DFT results

otherwise clean Si0.5Ge0.5(001)-2×1 with its in-plane lattice constant fixed to that of Si (strain −2.0%), reaction CH2* → CH* + H* (decomposition of an adsorbed fragment; the group's H moves to a surface Si atom that is two bonds from its site) bridging the two atoms of one dimer (Si and Si), 2.36 nm² cell
functional: r2SCAN+rVV10
remark: not checked against measurements; one random arrangement of the alloy
reaction energy: 0.50 eV
reaction energy (to the product, at the best site found): 0.44 eV

reaction TaH(NH2)Cp2* → TaHCp2(NH)* + H* on N-terminated ε-TaN(10-11)
functional: rev-vdW-DF2
remark: this method puts whole depositions too far uphill; an adsorbate's ring lies on the surface, and has nearly left its metal
reaction energy (each species adsorbed separately): -1.56 eV

reaction Al(acac)I* → AlI* + acac* on Al/Cu-terminated θ-CuAl2(101), acac: acetylacetonate
functional: optB88-vdW//rev-vdW-DF2
remark: this method puts whole depositions too far uphill
reaction energy (each species adsorbed separately): 0.82 eV

NiCl2(ad) → NiCl(ad) + Cl(ad) on Ni/Si-terminated NiSi(111) precovered with 2.6 × 10¹⁴ H atoms/cm², 1.16 nm² cell
functional: rev-vdW-DF2
remark: this method puts whole depositions too far uphill; the layer rearranges into a higher form than its reference, and a lower one may exist; it may split as it lands
reaction energy (each species adsorbed separately): -0.20 eV